Computed values

Crystal  Case  Theory  Remark  Bader atomic charge q(Ir) in the electronic ground state [e]  net Bader charge of the core-ionized iridium atom, core-hole charge included [e]
clean Ir(111) surface  surface Ir atom (bonded to 9 Ir, and to Cl and W of the adsorbate; 0.1 Å above the adsorbate-free surface's top heavy atom) beside intact adsorbed WOCl4, surface coverage 0.98 nm⁻²  r2SCAN on r2SCAN+rVV10 geometries  partly dissociated, with a bond stretched by over 18%; at best metastable, as a reacted form is lower  -0.01  -0.15